Calculated properties

[r2SCAN meta-GGA] Fe-Ga-Sn compound Fe₃GaSn₂ (space group P6/mmm): net spin moment = 0.00 μ_B/atom
[HSE06 hybrid DFT] Mo-Fe-Co-Pb compound MoFeCoPb (space group F4̄3m), on the lattice of CrFeCoPb: net spin moment = 1.44 μ_B/atom
[HSE06 hybrid DFT] Co2IrSi3 (space group P4/mmm), on the lattice of Ru2IrSi3: net spin moment = 0.46 μ_B/atom
[HSE06 hybrid DFT] Na₂MoBr₆ (sodium molybdenum bromide) (space group R3̄), -4.5% uniaxial strain along [11-20]: net spin moment = 0.22 μ_B/atom
[PBEsol+SOC] MgCrCl6 (space group R-3): net spin moment = 0.25 μ_B/atom
[PBEsol+SOC] Mn2Fe2N (space group P4/mmm): net spin moment = 2.07 μ_B/atom
[r2SCAN meta-GGA] Gd₃MoO₆ (gadolinium molybdenum oxide) (space group R3̄): net spin moment = 2.40 μ_B/atom
[HSE06 hybrid DFT] Ba-La-Eu compound Ba₁₀LaEu (space group I4/mmm): net spin moment = 0.54 μ_B/atom
[HSE06 hybrid DFT] CsLiMnTe₂ (cesium lithium manganese telluride) (space group I4̄m2), +1.6% biaxial strain in the (001) plane (remark: not the ground state): net spin moment = 1.00 μ_B/atom
[DFT (PBEsol)] Mn-Fe-Al compound MnFe₂Al₃ (space group P4/mmm): net spin moment = 0.52 μ_B/atom
[HSE06 hybrid DFT] CdCoSnSe4 (space group I-4) (remark: not the ground state): net spin moment = 0.43 μ_B/atom
[BEEF-vdW] rutile vanadium dioxide (space group P4₂/mnm), +1% uniaxial strain along [110]: net spin moment = 0.33 μ_B/atom
[rSCAN] Hf-Co-Au compound HfCo₂Au (space group P4/mmm): net spin moment = 0.23 μ_B/atom
[DFT (PBEsol)] BaVNiAs₂ (barium vanadium nickel arsenide) (space group I4̄m2): net spin moment = 0.20 μ_B/atom
[DFT (PBEsol)] B2 NiMn (space group Pm-3m), +1.5% uniaxial strain along [111]: net spin moment = 2.15 μ_B/atom
[r2SCAN meta-GGA] CuAl2O4 (space group Fd-3m): net spin moment = 0.14 μ_B/atom